Calculated properties

r2SCAN+rVV10 gives orthorhombic BaGdCuTeSe2 (Cmcm, no. 63) a magnitude of the Gd spin magnetic moment with spin-orbit coupling of 6.96 Bohr magnetons.

r2SCAN+U gives monoclinic CaWBO5 (C2/c, no. 15) a magnitude of the W spin magnetic moment with spin-orbit coupling of 0.42 Bohr magnetons.

r²SCAN predicts that monoclinic Yb2ZnOsO6 (C2/m, no. 12) has a magnitude of the Yb spin magnetic moment with spin-orbit coupling of 0.47 Bohr magnetons and a magnitude of the Os spin magnetic moment with spin-orbit coupling of 1.23 Bohr magnetons.

r²SCAN gives V3Ir2Ga3 (P-62m) a magnitude of the V spin magnetic moment with spin-orbit coupling of 0.86 Bohr magnetons.

r2SCAN+rVV10 gives tetragonal Y2Sc2BiSb (I4mm, no. 107) a magnitude of the Y spin magnetic moment with spin-orbit coupling of 0.25 Bohr magnetons, a magnitude of the Sc spin magnetic moment with spin-orbit coupling of 0.65 Bohr magnetons and a net spin moment with SOC of 3.02 μB per formula unit.

r²SCAN predicts that cubic Yb2MgS4 (Fd-3m, no. 227) has a magnitude of the Yb spin magnetic moment with spin-orbit coupling of 0.67 Bohr magnetons.

r²SCAN predicts that orthorhombic Co3RhIr4 (Pmma, no. 51) has a magnitude of the Rh spin magnetic moment with spin-orbit coupling of 0.25 Bohr magnetons.

r2SCAN+U+rVV10 predicts that monoclinic Tl2VBr4Cl2 (C2/m, no. 12) has a magnitude of the V spin magnetic moment with spin-orbit coupling of 1.00 Bohr magnetons.